DFT results

Formula; Symmetry; Case; Theory; Remark; Result
reaction GaCl(OH2)(g) + e⁻ → Ga(OH2)⁻(g, weakly bound fragment complex) + Cl(g); -; -; r2SCAN-D4//ωB97X-D3(BJ); not checked against measurements; thermochemical threshold energy at 0 K 4.30 eV
MoP; P-6m2; free-standing 1.68 nm thick (10-10) film, 12 atomic layers, unlike faces with the top one P-terminated, 300 K, current along [0001]; PBEsol on rescaled r2SCAN geometries; not checked against measurements; "ballistic conductance per width (Fermi level shifted by -0.2 eV) 12.6 G₀/nm; ballistic conductance per width (Fermi level shifted by -0.1 eV) 13.1 G₀/nm; ballistic conductance per width (Fermi level shifted by +0.1 eV) 11.3 G₀/nm; ballistic conductance per width (Fermi level shifted by +0.2 eV) 11.3 G₀/nm"